At the HSE06 level, S on the O site complexed with Sr on the Hf site in monoclinic HfO2 (#14) (remark: S_O–Sr_Hf(+4) may not be converged; the host may rearrange around Sr_Hf(0)) shows a binding energy (positive if bound) for (S_O–Sr_Hf)[4+] formed from S_O[4+] + Sr_Hf[0] of 3.73 eV.

According to HSE06, Sr on Hf's site next to Y on Hf's site in HfZrO4 (Pc) (an ordered alloy) (remark: the host may rearrange around Sr_Hf–Y_Hf(+2); the host may rearrange around Sr_Hf(+2); the host may rearrange around Y_Hf(+1)) has a binding energy (positive if bound) for Fermi level at the host's own trapped hole's level of 0.11 eV.

According to r²SCAN, Mg on the Zr site complexed with Mg on the Zr site in m-ZrO2 (remark: the host may rearrange around Mg_Zr–Mg_Zr(0)) has a binding energy (positive if bound) for (Mg_Zr–Mg_Zr)[0] formed from Mg_Zr[0] + Mg_Zr[0] of 1.21 eV.

According to PBE0, Cl on O's site next to Y on Al's site in alpha-Al2O3 (R-3c) has a binding energy (positive if bound) for (Cl_O–Y_Al)[2+] formed from Cl_O[+] + Y_Al[+] of 0.33 eV and a binding energy (positive if bound) for (Cl_O–Y_Al)[+] formed from Cl_O[+] + Y_Al[0] of 0.46 eV.

According to r²SCAN, Cd on the Ga site complexed with a Ga-site vacancy in wurtzite GaN (#186) (remark: Cd_Ga–v_Ga(0) can rearrange into a lower defect; the host may rearrange around Cd_Ga–v_Ga(0); Cd_Ga–v_Ga can rearrange into a lower defect) has a binding energy (positive if bound) for (Cd_Ga–V_Ga)[0] formed from Cd_Ga[-] + V_Ga[+] of 0.82 eV.